Computed values

zinc blende AlN doped with 4.17% Er on the cation sites, 0 GPa, Al₄₆Er₂N₄₈ quasirandom supercell, single configuration by r2SCAN+rVV10 -> Bader charge of Al (average) 2.49 e, Bader charge of Er (average) 1.87 e, Bader charge of N (average) -2.46 e
planar-constrained hexagonal h-Al₀.₇₅Sc₀.₂₅N with 16.7% of the cations replaced by Gd, 0 GPa, Al₂₈Sc₁₂Gd₈N₄₈ quasirandom supercell, single configuration by r2SCAN+rVV10 -> Bader charge of Al (average) 2.49 e, Bader charge of Gd (average) 1.86 e, Bader charge of Sc (average) 1.89 e, Bader charge of N (average) -2.23 e
rock salt Al0.67Sc0.33N with Mg on 6.25% of the cation sites and compensating vacancies on 2.08% of the N sites, stress-free, one quasi-random Al29Sc16Mg3N47 cell by r2SCAN+rVV10 -> Bader charge of Al (average) 2.52 e, Bader charge of Sc (average) 1.89 e, Bader charge of Mg (average) 1.71 e, Bader charge of N (average) -2.30 e
random zinc-blende In0.25Al0.75P alloy by r²SCAN -> average Bader charge on Al 2.21 e, average Bader charge on In 0.97 e, average Bader charge on P -1.90 e
Ge-doped rocksalt Al₀.₆₇Sc₀.₃₃N with Ge on 18.8% of cation sites and charge-compensating cation vacancies on 6.25%, 0 GPa, Al₂₀Sc₁₆Ge₉N₄₈ quasirandom supercell, single configuration by r2SCAN+rVV10 -> Bader charge of Al (average) 2.52 e, Bader charge of Sc (average) 1.90 e, Bader charge of Ge (average) 2.06 e, Bader charge of N (average) -2.07 e
polar orthorhombic HfO₂ (space group 29) with cation-site Al at 6.25% and compensating O vacancies on 1.56% of the O sublattice, epitaxially strained to the (001) plane of the polar phase at -2% biaxial strain, in its own lowest-energy orientation, single Hf₃₀Al₂O₆₃ SQS by r2SCAN+rVV10 -> Bader charge of Al (average) 2.59 e, Bader charge of Hf (average) 2.73 e, Bader charge of O (average) -1.38 e
random wurtzite Ga0.5Al0.5N alloy by r²SCAN -> average Bader charge on Al 2.50 e, average Bader charge on Ga 1.66 e, average Bader charge on N -2.08 e
Mg-Ta co-doped wurtzite AlN with 16.7% Mg and 8.33% Ta on the cation sites, (0001) film, -1% biaxial strain, one Al₃₆Mg₈Ta₄N₄₈ SQS by r2SCAN+rVV10 -> Bader charge of Al (average) 2.50 e, Bader charge of Mg (average) 1.69 e, Bader charge of Ta (average) 2.50 e, Bader charge of N (average) -2.36 e
wurtzite AlN doped with 41.7% In on the cation sites, 0 GPa, Al₂₈In₂₀N₄₈ quasirandom supercell, single configuration by r2SCAN+rVV10 -> Bader charge of Al (average) 2.49 e, Bader charge of In (average) 1.55 e, Bader charge of N (average) -2.10 e
wurtzite Al₀.₇₅Sc₀.₂₅N doped with 16.7% In on the cation sites, 0 GPa, Al₂₈Sc₁₂In₈N₄₈ quasirandom supercell, single configuration by r2SCAN+rVV10 -> Bader charge of Al (average) 2.49 e, Bader charge of In (average) 1.54 e, Bader charge of Sc (average) 1.89 e, Bader charge of N (average) -2.18 e
planar-constrained hexagonal h-AlN with 8.33% of the cations replaced by Gd, wz (0001) in-plane lattice, ε∥ = +1%, 1 SQS, Al₄₄Gd₄N₄₈ by r2SCAN+rVV10 -> Bader charge of Al (average) 2.52 e, Bader charge of Gd (average) 1.83 e, Bader charge of N (average) -2.46 e
wurtzite Al₀.₆₇Sc₀.₃₃N doped with 16.7% La on the cation sites, 0 GPa, Al₂₄Sc₁₆La₈N₄₈ quasirandom supercell, single configuration by r2SCAN+rVV10 -> Bader charge of Al (average) 2.48 e, Bader charge of Sc (average) 1.87 e, Bader charge of La (average) 1.81 e, Bader charge of N (average) -2.16 e
Ca-Hf co-doped wurtzite AlN with 16.7% Ca and 16.7% Hf on the cation sites, (0001) film, +3% biaxial strain, one Al₃₂Ca₈Hf₈N₄₈ SQS by r2SCAN+rVV10 -> Bader charge of Al (average) 2.48 e, Bader charge of Ca (average) 1.44 e, Bader charge of Hf (average) 2.32 e, Bader charge of N (average) -2.28 e
ZB Al₀.₆₇Sc₀.₃₃N containing silicon dopants on 12.5% of cation sites and compensating cation vacancies at a site fraction of 4.17%, 0 GPa, Al₂₄Sc₁₆Si₆N₄₈ quasirandom supercell, single configuration by r2SCAN+rVV10 -> Bader charge of Al (average) 2.49 e, Bader charge of Sc (average) 1.87 e, Bader charge of Si (average) 3.13 e, Bader charge of N (average) -2.26 e
Mg-Si co-doped wurtzite AlN with 8.33% Mg and 8.33% Si on the cation sites, (0001) film, +1% biaxial strain, one Al₄₀Mg₄Si₄N₄₈ SQS by r2SCAN+rVV10 -> Bader charge of Al (average) 2.50 e, Bader charge of Mg (average) 1.69 e, Bader charge of Si (average) 3.13 e, Bader charge of N (average) -2.48 e
polar o-Hf₀.₅Zr₀.₅O₂ co-doped on the cation sublattice with Al (12.5%) and Nb (12.5%), 0 GPa, Hf₁₂Zr₁₂Al₄Nb₄O₆₄ quasirandom supercell, single configuration by r2SCAN+rVV10 -> Bader charge of Al (average) 2.60 e, Bader charge of Hf (average) 2.73 e, Bader charge of Zr (average) 2.69 e, Bader charge of Nb (average) 2.87 e, Bader charge of O (average) -1.36 e
rs-AlN with 16.7 cation% Cr, 0 GPa, Al₄₀Cr₈N₄₈ quasirandom supercell, single configuration by r2SCAN+rVV10 (remark: an electronic state is unsure) -> Bader charge of Al (average) 2.54 e, Bader charge of Cr (average) 1.63 e, Bader charge of N (average) -2.39 e
zinc blende AlN doped with 25% B on the cation sites, 0 GPa, Al₃₆B₁₂N₄₈ quasirandom supercell, single configuration by r2SCAN+rVV10 -> Bader charge of Al (average) 2.49 e, Bader charge of B (average) 2.18 e, Bader charge of N (average) -2.41 e
zinc blende AlN doped with 58.3% Sc on the cation sites, 0 GPa, Sc₂₈Al₂₀N₄₈ quasirandom supercell, single configuration by r2SCAN+rVV10 -> Bader charge of Al (average) 2.48 e, Bader charge of Sc (average) 1.86 e, Bader charge of N (average) -2.12 e
zinc blende Al₀.₆₇Sc₀.₃₃N doped with 12.5% B on the cation sites, 0 GPa, Al₂₆Sc₁₆B₆N₄₈ quasirandom supercell, single configuration by r2SCAN+rVV10 -> Bader charge of Al (average) 2.48 e, Bader charge of Sc (average) 1.86 e, Bader charge of B (average) 2.20 e, Bader charge of N (average) -2.24 e
HfO₂ in the monoclinic P21/c phase with cation-site fractions of 3.12% Al and 3.12% Gd and a compensating O-site vacancy fraction of 1.56%, 0 GPa, Hf₃₀AlGdO₆₃ quasirandom supercell, single configuration by r2SCAN+rVV10 -> Bader charge of Al (average) 2.59 e, Bader charge of Hf (average) 2.72 e, Bader charge of Gd (average) 2.20 e, Bader charge of O (average) -1.37 e
nonpolar orthorhombic Pbcn polymorph of HfO₂ in which Al occupies 6.25% of the metal positions and F occupies 3.12% of the anion positions, 0 GPa, Hf₃₀Al₂O₆₂F₂ quasirandom supercell, single configuration by r2SCAN+rVV10 -> Bader charge of Al (average) 2.61 e, Bader charge of Hf (average) 2.74 e, Bader charge of O (average) -1.38 e, Bader charge of F (average) -0.86 e
layered hexagonal (held flat) AlN with Be on 16.7% of the cation sites and Hf on 16.7% of the cation sites, stress-free, one quasi-random Al32Be8Hf8N48 cell by r2SCAN+rVV10 -> Bader charge of Al (average) 2.52 e, Bader charge of Be (average) 1.74 e, Bader charge of Hf (average) 2.34 e, Bader charge of N (average) -2.36 e
non-polar orthorhombic (Pbcn) HfO2 with Al on 12.5% of the cation sites, Ce on 6.25% of the cation sites and compensating vacancies on 3.12% of the O sites, stress-free, one quasi-random Hf26Al4Ce2O62 cell by r2SCAN+rVV10 -> Bader charge of Al (average) 2.59 e, Bader charge of Hf (average) 2.73 e, Bader charge of Ce (average) 2.42 e, Bader charge of O (average) -1.39 e